First-principles data

Q: What does r²SCAN give for cubic TiS2 in Fd-3m (+6.75% shear strain between [110] and [001])?
A: The ΔE vs. the undeformed cell is 11.89 meV/atom and the stress in shear is 2.899 GPa.

Task: estimate the PBEsol result for Hg4CdSe2Te3 in Imm2 (-0.5% biaxial strain in the (010) plane).
Answer: ΔE vs. the undeformed cell 0.348 meV/atom and average in-plane normal stress (+ tensile, − compressive) -0.351 GPa

Task: estimate the PBEsol result for MgCdPt<sub>2</sub>In<sub>2</sub> in P-4m2 (+1% (001) biaxial strain) (remark: doubtful).
Answer: ΔE vs. the undeformed cell 1.582 meV/atom

Task: estimate the PBEsol result for LaLuCu2O2Se2 in P4mm (-1% biaxial strain in the (100) plane).
Answer: ΔE vs. the undeformed cell 1.769 meV/atom and average in-plane normal stress (+ tensile, − compressive) -1.755 GPa

Task: estimate the PET-OMat-S (machine-learned potential) result for Al<sub>3</sub>PAs<sub>2</sub> in Imm2 (+3% (001) biaxial strain).
Answer: ΔE vs. the undeformed cell 13.62 meV/atom and average in-plane normal stress (+ tensile, − compressive) 3.150 GPa

Q: What does r²SCAN give for HgSc4As4Se in R3m (+3% [11-20] uniaxial strain)?
A: The ΔE vs. the undeformed cell is 1.990 meV/atom and the applied uniaxial stress (σ > 0 for tension) is 0.680 GPa.

Task: estimate the MACE-MPA-0 (machine-learned potential) result for L10 NiFe in P4/mmm (+3% axial strain along [100] at fixed cross-section).
Answer: ΔE vs. the undeformed cell 9.140 meV/atom and applied uniaxial stress (σ > 0 for tension) 8.147 GPa

Q: What does PET-OMat-S (machine-learned potential) give for ZnO (zinc oxide) in F-43m (under uniaxial strain of +1.5% in the [001] direction)?
A: The ΔE vs. the undeformed cell is 0.610 meV/atom and the applied uniaxial stress (σ > 0 for tension) is 1.024 GPa.

Q: What does TM give for BeCN2 in I-4m2 (+4.5% biaxial strain in the (001) plane)?
A: The ΔE vs. the undeformed cell is 21.35 meV/atom and the average in-plane normal stress (+ tensile, − compressive) is 7.497 GPa.

Q: What does Stillinger-Weber (force field) give for Cd<sub>2</sub>Hg<sub>2</sub>ZnSe<sub>5</sub> in R3m (+2.4% (10-10) biaxial strain, out-of-plane dimension fixed)?
A: The ΔE vs. the undeformed cell is 11.82 meV/atom and the average in-plane normal stress (+ tensile, − compressive) is 2.837 GPa.

Q: What does r²SCAN give for RuAsP in Pmn2<sub>1</sub> (+1% (001) biaxial strain)?
A: The ΔE vs. the undeformed cell is 3.898 meV/atom and the average in-plane normal stress (+ tensile, − compressive) is 4.053 GPa.

Task: estimate the r²SCAN result for SnS<sub>2</sub> (tin disulfide) in Fd-3m (-3.6% axial strain along [001] at fixed cross-section).
Answer: ΔE vs. the undeformed cell 7.266 meV/atom and applied uniaxial stress (σ > 0 for tension) -2.793 GPa

Task: estimate the PBEsol result for Sn<sub>3</sub>As<sub>2</sub>SeS<sub>5</sub> in P1 (+0.5% (010) biaxial strain).
Answer: ΔE vs. the undeformed cell 0.154 meV/atom and average in-plane normal stress (+ tensile, − compressive) 0.199 GPa

Q: What does SevenNet-l3i5 (machine-learned potential) give for YGaAl<sub>3</sub>N<sub>5</sub> in Imm2 (+1.5% (100) biaxial strain, out-of-plane dimension fixed)?
A: The ΔE vs. the undeformed cell is 6.940 meV/atom and the average in-plane normal stress (+ tensile, − compressive) is 5.907 GPa.

Task: estimate the r²SCAN result for Bi2O2S in Pnnm (+1% uniaxial strain along [001]).
Answer: ΔE vs. the undeformed cell 0.742 meV/atom and applied uniaxial stress (σ > 0 for tension) 1.314 GPa

Q: What does PBEsol give for Ac<sub>2</sub>Lu<sub>2</sub>Te<sub>5</sub>S in Cm (-2.4% (010) biaxial strain)?
A: The ΔE vs. the undeformed cell is 11.57 meV/atom and the average in-plane normal stress (+ tensile, − compressive) is -2.514 GPa.

Task: estimate the PET-MAD-S 1.6 (machine-learned potential) result for Cu<sub>5</sub>Si (pentacopper silicide) in P-62m (under uniaxial strain of -3% in the [11-20] direction).
Answer: ΔE vs. the undeformed cell 5.345 meV/atom and applied uniaxial stress (σ > 0 for tension) -4.846 GPa

Task: estimate the PET-OMat-S+D3(BJ) (machine-learned potential) result for monoclinic GaTe in C2/m (+4.5% uniaxial strain along [010]).
Answer: ΔE vs. the undeformed cell 10.14 meV/atom and applied uniaxial stress (σ > 0 for tension) 2.354 GPa

Q: What does PET-MAD-S 1.6+D3(BJ) (machine-learned potential) give for MgS (magnesium sulfide) in P4<sub>2</sub>/mnm (+2% (110) biaxial strain)?
A: The ΔE vs. the undeformed cell is 5.176 meV/atom and the average in-plane normal stress (+ tensile, − compressive) is 1.824 GPa.

Q: What does EAM (force field) give for ZrAuCu<sub>4</sub> in F-43m (+1.6% (111) biaxial strain)?
A: The ΔE vs. the undeformed cell is 4.925 meV/atom and the average in-plane normal stress (+ tensile, − compressive) is 3.471 GPa.

Q: What does PBEsol give for Hg<sub>4</sub>ZnSe<sub>2</sub>Te<sub>3</sub> in R3m (-2% (11-20) biaxial strain)?
A: The ΔE vs. the undeformed cell is 5.193 meV/atom and the average in-plane normal stress (+ tensile, − compressive) is -1.391 GPa.

Q: What does PBEsol give for Si<sub>2</sub>CN<sub>4</sub> in Aea2 (under uniaxial strain of -2.4% in the [100] direction)?
A: The ΔE vs. the undeformed cell is 3.175 meV/atom and the applied uniaxial stress (σ > 0 for tension) is -3.130 GPa.

Q: What does B3LYP give for Nb2AsP in Pc (+1.8% shear strain between [100] and [010])?
A: The ΔE vs. the undeformed cell is 1.517 meV/atom and the stress in shear is 1.567 GPa.

Q: What does r2SCAN+rVV10 give for AuAlS2 in P2/c (+1.5% uniaxial strain along [001])?
A: The ΔE vs. the undeformed cell is 1.610 meV/atom and the applied uniaxial stress (σ > 0 for tension) is 1.835 GPa.

Task: estimate the HSE06 result for In<sub>6</sub>P<sub>4</sub>SbAs in Cm (+3% (010) biaxial strain).
Answer: ΔE vs. the undeformed cell 19.65 meV/atom and average in-plane normal stress (+ tensile, − compressive) 3.408 GPa

Q: What does r²SCAN give for MgCdSi<sub>2</sub>As<sub>4</sub> in I-4 (under uniaxial strain of +1.2% in the [110] direction)?
A: The ΔE vs. the undeformed cell is 0.852 meV/atom and the applied uniaxial stress (σ > 0 for tension) is 0.955 GPa.

Q: What does CHGNet 0.3.0 (machine-learned potential) give for CoPd3 in P4/mmm (-2% biaxial strain in the (001) plane)?
A: The ΔE vs. the undeformed cell is 5.009 meV/atom and the average in-plane normal stress (+ tensile, − compressive) is -2.901 GPa.

Q: What does r²SCAN give for Al<sub>2</sub>Se<sub>3</sub> (aluminum selenide) in Cc (+2% (001) biaxial strain, out-of-plane dimension fixed)?
A: The ΔE vs. the undeformed cell is 4.211 meV/atom and the average in-plane normal stress (+ tensile, − compressive) is 1.252 GPa.

Q: What does optB88-vdW give for Na2CaHfTe4 in P2/m (-1.6% (001) biaxial strain)?
A: The ΔE vs. the undeformed cell is 2.666 meV/atom and the average in-plane normal stress (+ tensile, − compressive) is -1.220 GPa.

Task: estimate the WC result for 3C-silicon carbide in F-43m (+4.5% (111) biaxial strain, out-of-plane dimension fixed).
Answer: ΔE vs. the undeformed cell 70.18 meV/atom and average in-plane normal stress (+ tensile, − compressive) 21.90 GPa

Q: What does r²SCAN give for Cu2ZnGeS3Te in Cm (shear strain of +3% between the [001] and [010] directions)?
A: The ΔE vs. the undeformed cell is 2.204 meV/atom and the stress in shear is 1.152 GPa.

Task: estimate the LDA result for wurtzite magnesium telluride (-3% axial strain along [11-20] at fixed cross-section).
Answer: ΔE vs. the undeformed cell 5.239 meV/atom and applied uniaxial stress (σ > 0 for tension) -1.745 GPa